Calculated properties

| crystal | symmetry | system | theory | remark | result |
|---|---|---|---|---|---|
| TiHfSi2 | Pmmm | - | PET-MAD-S 1.6 (machine-learned potential) | - | softest optical mode frequency at q = 0 (negative if unstable) -79.06 cm⁻¹ |
| Ba3SnNb2O9 | P-3m1 | +2.25% shear strain between [11-20] and [1-100] | PBEsol | doubtful | effective mass of electrons 1.21 m₀ |